{"compound": "GeSiO4", "space_group": "No. 164", "method": "DFT (PBE)", "a-axis lattice constant [angstrom]": 5.438, "unit cell dimension c [angstrom]": 8.989, "mass density [g/cm^3]": 2.376, "mean nearest-neighbour distance [angstrom]": 1.660}
{"compound": "AuO2", "space_group": "Cmcm", "method": "rVV10", "a-axis lattice constant [angstrom]": 3.082, "mass density [g/cm^3]": 9.235, "mean nearest-neighbour distance [angstrom]": 2.012, "shortest Au–X distance (X any atom) [angstrom]": 2.010}